Computed values

r2SCAN, with independent particles predicts that TiMo3N4 [P6_3mc] has an extinction coefficient κ of the film at a wavelength of 365 nm of 2.87 and a film n at 365 nm of 2.75.
r2SCAN+U, with independent particles gives CuPd3O4 [Cmmm] an extinction coefficient κ of the film at a wavelength of 365 nm of 1.70 and a film n at 365 nm of 2.30.
r2SCAN with the gap of HSE06, with independent particles gives Sc3Hf6Ir6PdPt2Bi3Sb6 [Imm2] an extinction coefficient κ of the film at a wavelength of 365 nm of 2.29 and a film n at 365 nm of 4.10.
r2SCAN, with independent particles gives chromium tetraboride (CrB4) [Immm] an extinction coefficient κ of the film at a wavelength of 365 nm of 2.76 and a film n at 365 nm of 3.40.
r2SCAN, with independent particles predicts that Li2PdSn [F-43m] has an extinction coefficient κ of the film at a wavelength of 365 nm of 0.83 and a film n at 365 nm of 1.73.
r2SCAN with the gap of HSE06, with independent particles gives PtSeS [R3m] an extinction coefficient κ of the film at a wavelength of 365 nm of 2.56 and a film n at 365 nm of 3.31.
r2SCAN+U with the gap of HSE06, with independent particles predicts that Nb2VO4 [Pnnm] has an extinction coefficient κ of the film at a wavelength of 365 nm of 1.14 and a film n at 365 nm of 3.51.
r2SCAN+rVV10, with independent particles predicts that Ga8Bi3Sb5 [P-4] has an extinction coefficient κ of the film at a wavelength of 365 nm of 2.47 and a film n at 365 nm of 4.07.
r2SCAN with the gap of HSE06, with independent particles predicts that MgTaVRhIr2Sb3 [Cm] has an extinction coefficient κ of the film at a wavelength of 365 nm of 2.59 and a film n at 365 nm of 3.93.
r2SCAN, with independent particles gives Sc3TiRu4 [Im-3m] an extinction coefficient κ of the film at a wavelength of 365 nm of 2.67 and a film n at 365 nm of 3.34.
r2SCAN with the gap of HSE06, with independent particles predicts that SbSiSe3 [P-31m] has an extinction coefficient κ of the film at a wavelength of 365 nm of 2.33 and a film n at 365 nm of 3.72.
r2SCAN with the gap of HSE06, with independent particles predicts that Sr3Mg2CdZn3Sb6 [P2/m] has an extinction coefficient κ of the film at a wavelength of 365 nm of 2.56 and a film n at 365 nm of 3.87.
r2SCAN with the gap of HSE06, with independent particles predicts that DySb2AsSe6 [P2_1/m] has an extinction coefficient κ of the film at a wavelength of 365 nm of 2.50 and a film n at 365 nm of 3.81.
r2SCAN+U, with independent particles gives Ti2NbO3 [P-62m] an extinction coefficient κ of the film at a wavelength of 365 nm of 2.61 and a film n at 365 nm of 2.14.
r2SCAN with the gap of HSE06, with independent particles predicts that Bi3Ir8Sb5Se5S3 [R3] has an extinction coefficient κ of the film at a wavelength of 365 nm of 2.40 and a film n at 365 nm of 4.05.
r2SCAN+U with the gap of HSE06, with independent particles predicts that Ti2O2Te [P42/nmc] has an extinction coefficient κ of the film at a wavelength of 365 nm of 0.62 and a film n at 365 nm of 2.53.